DFT results

Calculations on the removal of one surface atom as HfCl4(g) on (-111) surface of monoclinic HfO2, bare at first, after ligand exchange of 5.3 O per nm² at a ratio of 2 Cl per O (surface unit cell of 1.31 nm²) with HSE06//r²SCAN+rVV10 (remark: not checked against measurements; a rebuilt layer, which a real surface needn't reach; an upper bound) yield a lowest removal energy found among the sites, with any ligands supplied by the surface of 0.51 eV.
Calculations on the removal of one surface atom as RuF4(g) on F-covered Ru(0001) at a coverage of 7.9 F atoms/nm², starting from the clean surface (surface unit cell of 0.76 nm²) with r²SCAN+rVV10 (remark: not checked against measurements; an upper bound) yield a lowest removal energy found among the sites, with any ligands supplied by the surface of 6.96 eV.
Calculations on the removal of one surface atom as SiCl(g) on H-terminated Si(100)-(2×1), one H per dimer atom, after substituting Cl for 6.8 H per nm² (surface unit cell of 1.18 nm²) with RPBE//r²SCAN+rVV10 (remark: not checked against measurements; an upper bound) yield a lowest removal energy found among the sites, with any ligands supplied by the surface of 5.04 eV.
With RPBE//r²SCAN+rVV10, we obtain for the removal of one surface atom as AlO(g) on O-covered Al(100) at a coverage of 6.3 O atoms/nm², starting from the clean surface (surface unit cell of 1.27 nm²) (remark: not checked against measurements; a rebuilt layer, which a real surface needn't reach; an upper bound) a lowest removal energy found among the sites, with any ligands supplied by the surface of 5.55 eV.
With r²SCAN+rVV10, we obtain for the removal of one surface atom as H2O(g) on initially bare bixbyite In2O3(111), after adsorbing 6.8 H per nm² (1.78 nm² cell) (remark: not checked against measurements; a rebuilt layer, which a real surface needn't reach; an upper bound; electrons probably enter the slab's conduction band, so it's sensitive to the cell and method) a lowest removal energy found among the sites, with any ligands supplied by the surface of 1.37 eV.
With rev-vdW-DF2//r²SCAN+rVV10, we obtain for the removal of one surface atom as AlBr3(g) on initially clean α-Al2O3(0001) surface after adsorption of 10.2 HBr molecules per nm² (surface unit cell of 1.37 nm²) (remark: not checked against measurements; a rebuilt layer, which a real surface needn't reach; an upper bound) a lowest removal energy found among the sites, with any ligands supplied by the surface of 0.94 eV.
Calculations on the removal of one surface atom as AlBr3(g) on Br-substituted AlN(0001) (3.0 NH2 replaced per nm², top Al initially 75% NH2-capped and 25% NH3-capped) (surface unit cell of 1.00 nm²) with rev-vdW-DF2//r²SCAN+rVV10 (remark: not checked against measurements; a rebuilt layer, which a real surface needn't reach; an upper bound; the polar slab has an unscreened field) yield a lowest removal energy found among the sites, with any ligands supplied by the surface of 5.41 eV.
Calculations on the removal of one surface atom as Ni(g) on initially bare NiAl(110), after adsorbing 8.7 O per nm² (0.92 nm² cell) with RPBE//r²SCAN+rVV10 (remark: not checked against measurements; a rebuilt layer, which a real surface needn't reach; an upper bound; r2SCAN+rVV10's magnetism here may be an artefact) yield a lowest removal energy found among the sites, with any ligands supplied by the surface of 3.80 eV.
Calculations on the removal of one surface atom as GaF3(g) on rearranged OH-terminated amorphous InGaZnO4 after adsorption of 6.9 HF/nm² (surface unit cell of 1.16 nm²) with rev-vdW-DF2//r²SCAN+rVV10 (remark: not checked against measurements; a rebuilt layer, which a real surface needn't reach; an upper bound; one patch of a glass that a learned potential made) yield a lowest removal energy found among the sites, with any ligands supplied by the surface of 3.44 eV.
With rev-vdW-DF2//r²SCAN+rVV10, we obtain for the removal of one surface atom as SiCl4(g) on 4H-SiC(0001) with 6.1 Cl atoms/nm² in place of OH in an initial monolayer of one OH per surface Si (surface unit cell of 0.98 nm²) (remark: not checked against measurements; an upper bound; on the hexagonally stacked one of this polytype's two terraces; the starting surface has a lower form) a lowest removal energy found among the sites, with any ligands supplied by the surface of 7.77 eV.
Calculations on the removal of one surface atom as ZrF4(g) on initially bare monoclinic ZrO2(-111), after replacing 10.5 O per nm² by 2 F each (1.33 nm² cell) with r²SCAN+rVV10 (remark: not checked against measurements; a rebuilt layer, which a real surface needn't reach; an upper bound) yield a lowest removal energy found among the sites, with any ligands supplied by the surface of 2.61 eV.
With RPBE//r²SCAN+rVV10, we obtain for the removal of one surface atom as NiBr2(g) on initially bare NiSi(010), in the setting Pnma, whose b is the shortest axis, after adsorbing 10.6 Br per nm² (1.13 nm² cell) (remark: not checked against measurements; a rebuilt layer, which a real surface needn't reach; an upper bound; the starting surface has a lower form) a lowest removal energy found among the sites, with any ligands supplied by the surface of 2.17 eV.
With rev-vdW-DF2//r²SCAN+rVV10, we obtain for the removal of one surface atom as CuBr(g) on Br-covered Cu(111) at a coverage of 9.1 Br atoms/nm², starting from the clean surface (surface unit cell of 0.66 nm²) (remark: not checked against measurements; a rebuilt layer, which a real surface needn't reach; an upper bound) a lowest removal energy found among the sites, with any ligands supplied by the surface of 1.62 eV.
With r²SCAN+rVV10, we obtain for the removal of one surface atom as TiH(g) on H-adsorbed TiN(100) (θ = 8.4 H/nm², initially adsorbate-free surface) (surface unit cell of 0.71 nm²) (remark: not checked against measurements; a rebuilt layer, which a real surface needn't reach; an upper bound) a lowest removal energy found among the sites, with any ligands supplied by the surface of 7.50 eV.
Calculations on the removal of one surface atom as ZnBr2(g) on hydroxylated wurtzite ZnO(0001), with 5.6 bridging OH per nm², after replacing 1.8 OH per nm² by Br (1.08 nm² cell) with RPBE//r²SCAN+rVV10 (remark: not checked against measurements; a rebuilt layer, which a real surface needn't reach; an upper bound; the polar slab has an unscreened field) yield a lowest removal energy found among the sites, with any ligands supplied by the surface of 2.97 eV.
Calculations on the removal of one surface atom as PtI2(g) on I-covered Pt(111) at a coverage of 5.0 I atoms/nm², starting from the clean surface (surface unit cell of 0.80 nm²) with RPBE//r²SCAN+rVV10 (remark: not checked against measurements; an upper bound) yield a lowest removal energy found among the sites, with any ligands supplied by the surface of 3.45 eV.